Computed values

DFT-HSE06 run on K₂Na₂PdPtAs₄ [C2/m] finished: mixing enthalpy with respect to Cmcm KNaPdAs₂ and Cmcm KNaPtAs₂ = -2.316 meV per atom